First-principles data

Crystal; System; Functional; Remark; Result
oxygen vacancy occupied by two hydrogen atoms in low-density amorphous InGaZnO₄ (4.75 g/cm³); EF = E_CBM, μ referenced to ½O₂ and ½H₂; hybrid DFT (HSE06); "a learned potential made the glass; not checked against measurements"; SD of E_form over sites (charge state 0) 0.44 eV
O vacancy in amorphous In2O3 (in cells of 150 atoms); electron chemical potential at the CBM, ½O₂ as the reservoir; hybrid DFT (HSE06); "a learned potential made the glass; not checked against measurements"; SD of E_form over sites (charge state +2) 0.44 eV
O-vacancy defect in an a-In-Si-O film composition of In:Si = 14:1 (atomic); electron chemical potential at the CBM, ½O₂ as the reservoir; HSE06 (relaxed in HSE06); "a learned potential made the glass; not checked against measurements"; SD of E_form over sites (charge state +2) 0.72 eV
an O vacancy in amorphous In-Sb oxide (In:Sb = 5:1); Fermi level at the conduction band minimum, against ½O2; DFT (r2SCAN); "a learned potential made the glass; not checked against measurements"; SD of E_form over sites (charge state +2) 0.64 eV
O vacancy in amorphous In–Ga–Zn–O with a cation ratio In:Ga:Zn of 2:1:2; electron chemical potential at the CBM, ½O₂ as the reservoir; DD-PBE0; "a learned potential made the glass; not checked against measurements"; SD of E_form over sites (charge state +2) 0.58 eV
interstitial oxygen in amorphous gallium zinc oxide (Ga:Zn = 1:1); electron chemical potential at the CBM, ½O₂ as the reservoir; hybrid DFT (HSE06); "a learned potential made the glass; not checked against measurements, and a related check on crystals missed"; "SD of E_form over sites (charge state 0) 0.18 eV; SD of E_form over sites (charge state -2) 0.44 eV"
H at an interstitial site in amorphous In-Sn-Zn oxide (In:Sn:Zn = 1:1:1 at. ratio); electron chemical potential at the CBM, ½H₂ as the reservoir; DD-PBE0; "a learned potential made the glass; not checked against measurements; some of its traps are shallow in r2SCAN, and may ionise in a larger cell"; SD of E_form over sites (charge state -1) 0.48 eV
interstitial hydrogen in amorphous indium silicon oxide (In:Si = 5:1); electron chemical potential at the CBM, ½H₂ as the reservoir; DFT (r2SCAN); "a learned potential made the glass; not checked against measurements"; "SD of E_form over sites (charge state +1) 0.25 eV; σ(E_form) over sites (q = -1, hydride only at q = -1) 0.23 eV"